First-principles data

[DFT-HSE06] tetragonal ordered Sn0.5Ge0.25Si0.25 [#122]: lattice thermal conductivity in its best direction at 300 K by the Boltzmann equation in HSE06 = 62.94 W/(m K)
[DFT-r2SCAN] monoclinic Ag2HgSnTe2S2 [#5]: volume = 29 Å³ per atom
[DFT-r2SCAN] cubic Nb9Mo7 [#221]: density = 9.30 g/cm³, energy above competing phases = 11 meV/atom, cohesive energy = 6.17 eV/atom, states at Fermi level = 0.61 per eV per atom
[r2SCAN with spin-orbit coupling, by independent particles and with the shift to HSE06's gap, where absorption reaches 1 per μm] orthorhombic yttrium(III) telluride [#70], gap: HSE06, wavelength: 589, thickness: 500 (remark: 1.01 eV above the gap): photon energy at which absorption reaches 1 per μm with spin-orbit coupling = 1.93 eV
[DFT-r2SCAN] monoclinic MgNiAl3 [#11]: net moment = 0.0 μB per atom
[DFT-r2SCAN] Sr4V4O11 [R-3m] (remark: the magnetic order is undecided): largest atomic moment = 1.58 μB, magnetisation = 0.00 T
[r2SCAN+rVV10] orthorhombic CsHg3Bi(1 3 1) slab [#63]: surface energy = 0.4 J/m²
[DFT-r2SCAN] Ga2Al2GeO8 [C2/m]: density = 4.91 g/cm³, energy above competing phases = 5 meV/atom, cohesive energy = 5.53 eV/atom
[DFT-r2SCAN] rhombohedral LiTbSe2(0001) slab [#166] (remark: 4f levels left out): ionization potential = 4.7 eV
[r2SCAN, with independent particles] cubic Tm4NiHg [#216]: film's extinction coefficient k at 365 nm = 2.60, film's refractive index n at 365 nm = 1.60
[HSEsol] tetragonal BaAg2O2 [#141]: computed least direct gap = 3.10 eV, density = 7.12 g/cm³
[r2SCAN+rVV10] monoclinic Sr3Ga2As4 [#15]: bulk modulus = 50 GPa
[DFT-r2SCAN] RaTa8O14 [Pbam]: lattice thermal conductivity along a at 300 K by the Boltzmann equation in r2SCAN = 7.86 W/(m K), lattice thermal conductivity along b at 300 K by the Boltzmann equation in r2SCAN = 9.31 W/(m K), lattice thermal conductivity along c at 300 K by the Boltzmann equation in r2SCAN = 10.87 W/(m K), free path beyond which half of the heat is carried at 300 K by the Boltzmann equation in r2SCAN = 105.6 nm, mean lattice thermal conductivity with one isotope of each element at 300 K by the Boltzmann equation in r2SCAN = 9.39 W/(m K), share of the heat-carrying phonons' scattering that is by four-phonon collisions at 300 K by the Boltzmann equation in r2SCAN = 2.4 %
[r2SCAN, with independent particles] Tb2MgGe3 [Pnma]: film's extinction coefficient k at 193 nm = 2.26, film's refractive index n at 193 nm = 1.28
[DFT-r2SCAN] Ca5Sb2Te2 [C2/m]: net moment = 0.0 μB per atom
[r2SCAN+rVV10] MoSi2-type Ti2Pd [I4/mmm]: net moment = 0.0 μB per atom
[DFT-r2SCAN] cubic calcium metagermanate perovskite: density = 5.13 g/cm³, energy above competing phases = 113 meV/atom, cohesive energy = 5.32 eV/atom [lab value: CaGeO3 (perovskite, Pnma): density 5.17 g/cm³]
[DFT-r2SCAN] triclinic scandium pyrogermanate [#2]: density = 4.39 g/cm³, energy above competing phases = 90 meV/atom, cohesive energy = 5.93 eV/atom
[r2SCAN+rVV10] Y5Ge2Bi2 [Cmce]: volume = 27 Å³ per atom
[DFT-r2SCAN] orthorhombic Pd8CuSb2 [#71]: shear modulus = 43 GPa, Young's modulus = 119 GPa
[r2SCAN+U] monoclinic trivanadium heptoxide [#15]: bulk modulus = 83 GPa
[Boltzmann equation in r2SCAN] monoclinic copper zinc silicon sulfide [#7]: share of the lattice thermal conductivity that is tunnelling between modes at 300 K by the Boltzmann equation in r2SCAN = 2.00 %, ratio of the best direction's lattice thermal conductivity to the worst's at 300 K by the Boltzmann equation in r2SCAN = 1.17, lattice thermal conductivity in its worst direction at 300 K by the Boltzmann equation in r2SCAN = 5.77 W/(m K), mean width of the phonons, as a share of their frequency, at 300 K by the Boltzmann equation in r2SCAN = 2.60 %, mean lattice thermal conductivity in r2SCAN at 300 K = 6.1 W/(m K)
[r2SCAN+rVV10] cubic Zr3Cd2O [#213] (remark: the magnetic order is undecided): net moment = 0.1 μB per atom
[r2SCAN+rVV10] tetragonal ReAlGe [#107]: energy of formation = -0.3 eV per atom